Compound  Space group  Case  Functional  Remark  Result
Sb4S3Te3  -  Br substituting for S (5-fold site) in a sheet, 1 in 6  PBE  doubtful  total spin magnetic moment of the cell 0.313 μB; maximum site-projected spin moment 0.020 μB
Mn-Fe-Co compound MnFeCo  I4mm, No. 107  (100) face, 5.6 Å film  PBEsol  -  average nearest-neighbour interatomic distance 2.370 angstrom; separation of the film's two opposite outermost atomic planes 4.456 angstrom; minimum nearest-neighbour distance 2.332 angstrom